First-principles data

C₈H₁₁NO₃S₂ in No. 2
functional: r²SCAN+rVV10
nearest neighbours (C–H): 1.08 Å
nearest neighbours (C–O): 1.21 Å
nearest neighbours (C–C): 1.35 Å
nearest neighbours (C–N): 1.36 Å
nearest neighbours (O–N): 1.38 Å
nearest neighbours (C–S): 1.67 Å

Cs₃Tm₃NpS₈ in No. 166
functional: r²SCAN+rVV10
remark: 4f levels left out
energy above hull: 2 meV/atom
density: 5.25 g/cm³
net moment without 4f moments: 0.00 μB per formula unit

Zr₅SiSb₃ in No. 193
functional: r2SCAN
field gradient Vzz (Si): 4.04 ×10²¹ V/m²
field gradient's asymmetry (Si): 0.00
field gradient Vzz (Sb): 7.70 ×10²¹ V/m²
field gradient's asymmetry (Sb): 1
quadrupole coupling size (Sb): 101 MHz
highest NQR line (Sb): 26.8 MHz

ScZrP2 in R-3m
functional: r2SCAN
elastic constant (C11): 221 GPa
elastic constant (C12): 60.6 GPa
elastic constant (C13): 83.5 GPa
elastic constant (C33): 196 GPa
elastic constant (C44): 98.5 GPa
elastic constant (C14): 29.6 GPa